Computed values

r²SCAN+rVV10 predicts that Si₀.₅Ge₀.₅(100)-2×1 with one H per dimer atom, post-replacement of 3.3 H/nm² with Br (simulation cell with a 1.23 nm² cross-section parallel to the surface) (remark: from a provisional projection; one random arrangement of the alloy) has a mean Br-Si ICOHP for added Br bonded to 1 Si of -6.26 eV and a mean Br-Si bond order (ICOBI) for added Br bonded to 1 Si of 0.91.
r2SCAN meta-GGA predicts that an O atom (bonded to 2 In and 1 Ga; 3.51 Å from the defect) at an O vacancy (charge +2; the missing O was bonded to 4 In; nearest metals In at 2.1 Å, In at 2.3 Å, In at 2.7 Å, In at 2.9 Å and In at 3.2 Å) in amorphous multicomponent oxide with In, Ga and Zn cations in a mole ratio of 10:1:1 (remark: such values missed their lab check; a learned potential made the glass) has a ¹⁷O NMR quadrupolar coupling parameter C_Q of 3.14 MHz and a ηQ of 0.62.
HSE06//r²SCAN+rVV10 predicts that the reaction HCl(g) → HCl(surface, split or whole) on amorphous HfO₂ surface with an initial OH density of 6.7 nm⁻², after uptake of 1.7 HCl nm⁻² (simulation cell with a 1.20 nm² cross-section parallel to the surface) (remark: not checked against measurements; one patch of a glass that a learned potential made) has an average reaction energy from zero to this coverage of -1.22 eV and a mean energy of reaction for raising the coverage from 0.8 per nm² to this value of -1.20 eV.
PBEsol on r²SCAN geometries predicts that As replacing Si at the coherent twin interface with (111) twin plane in cubic silicon carbide (space group F4̄3m) (rotation twin, q = +1) (remark: not checked against measurements) has a dopant segregation energy at the site closest to the fault plane, taken from the side of the polar fault with the lower dopant energy, negative values meaning segregation is favored of 0.112 eV and a minimum segregation energy over sites near the planar fault, for the side of the polar fault on which the defect has the lower energy, negative if bound to the fault of 0.002 eV.
PBE0-D3(BJ)/SMD//B3LYP-D4 gives the aqueous cleavage of the Mo-O bond of MoO2(OH)-OMoO2OH (a cluster model of MoO3) by F⁻ (3 further explicit waters, etchant at 1 mol/L, a path on which the metal first binds the new group) (remark: this method missed its lab check; the vibrations don't confirm a saddle; the metal has fewer neighbors than in many solids, so may react far more easily than its film; the metal may hold too few waters; ωB97M-V's barriers on metals are below measured ones; forms with a further bridge, which can be much lower, were left out) a ΔG‡ at 25 °C (maximum rise in G from the reactants or any prior minimum) of 27.4 kJ mol⁻¹ and a log10 of the pseudo-first-order Eyring rate constant per bond in s⁻¹ at 25 °C and 1 mol/L etchant of 8.0.
B2GP-PLYP-D3(BJ)//ωB97X-D3(BJ) predicts that the gas-phase dissociative electron attachment e⁻ + GaCl2(NMe2) → GaCl(NMe2)⁻ + Cl (remark: not checked against measurements) has a thermodynamic threshold (T = 0 K) of 2.04 eV.
ωB97X-D3(BJ) gives gaseous C2H3⁺ (singlet, cation of: vinyl radical) a net charge on the CH group from Hirshfeld population analysis of 0.54 e and a net charge on the CH₂ group from Hirshfeld population analysis of 0.46 e.
ωB97M-V/SMD//B3LYP-D4 predicts that the aqueous cleavage of the Ge-O bond of GeF3-OSiH3 (a cluster model of SiGe's oxide) by H2O2 (keeping its O-O bond) (3 added explicit waters, c(etchant) = 1 mol/L, along the associative path) (remark: this method missed its lab check; the change with temperature is unreliable) has a ΔG‡ at 80 °C (maximum rise in G from the reactants or any prior on- or off-path minimum) of 52.6 kJ mol⁻¹ and a log10 of the pseudo-first-order Eyring rate constant per bond in s⁻¹ at 80 °C and 1 mol/L etchant of 5.1.
r2SCAN meta-GGA predicts that a defect pair of a Si vacancy defect and a S atom occupying an O lattice site (VSi–SO) in alpha-quartz silica (charge 0, atom: S with 2 O at 1.62 Å and 1 Si at 2.47 Å, part of the defect) has a ground-state partial charge on sulfur from Bader analysis of 1.21 e.
HSE06 hybrid DFT predicts that Zn on the In site (ZnIn) in monoclinic IGZO (space group P2/m) (Ga and Zn ordered in rows, charge 0, spin 1/2, on the In site with 6 O at a mean 2.19 Å, about C2h symmetry, nucleus: O with 2 Zn at 2.00 to 2.04 Å and 2 In at 2.18 Å, with the most spin, mean of 4 alike) has a p contribution to the site's PAW-sphere spin magnetisation of 0.170 electrons.
CCSD(T)//ωB97X-D3(BJ) predicts that the gas-phase electron-impact dissociative ionization BaBr + e⁻ → Ba⁺ + Br + 2e⁻ (remark: not checked against measurements) has a thermodynamic threshold (T = 0 K) of 9.11 eV.
LAK ΔSCF on r²SCAN geometries predicts that an O atom (neighbours Ga at 2.00 Å (which has 5 O), In at 2.09 Å (5 O), In at 2.14 Å (6 O), In at 2.18 Å (5 O)) in amorphous ternary oxide containing indium and gallium in a mole ratio of 3 to 1 (non-defective cell, melt-quench realization 1) (remark: not checked against measurements; a learned potential made the glass) has an O 1s BE shift vs. mean O BE of the defect-free film of 0.27 eV.
r²SCAN+rVV10 predicts that single Cs atom on freestanding monolayer h-BN with one N vacancy (remark: not checked against measurements; assumes that the spin changes freely) has a top-to-bottom penetration barrier (Eb) from the as-landed adsorbed state of 10.03 eV and a through-sheet diffusion barrier from below, starting at the landing site of 10.03 eV.
PBEsol on r²SCAN geometries predicts that Co interstitial migration in hexagonal zirconium (space group P6₃/mmc) (remark: not checked against measurements; a lower path may be missing) has a formation energy of the highest transition state for Co migration, referenced to bulk Co of 0.94 eV.
ωB97M(2)//PBE0-D3(BJ) gives the gas-phase reaction [Cu(OMe)]2 → 2 Cu(OMe) (remark: not checked against measurements) a dissociation enthalpy at 298 K of 215.7 kJ mol⁻¹.
PBE0-D3(BJ)/SMD//B3LYP-D4 with no outer waters predicts that the aqueous conversion of [Y(NH2OH)(H2O)7]³⁺ (square antiprismatic, singlet, ligand bound by 1 O on N, protonated at amine N) to [Y(NH2OH)(H2O)8]³⁺ (tricapped trigonal prismatic, singlet, ligand bound by 1 O on N, protonated at amine N) (balanced by liquid water; ligand, in any protonation state: hydroxylamine) (remark: not checked against measurements) has a change in standard Gibbs free energy at 25 °C of 16.1 kJ mol⁻¹.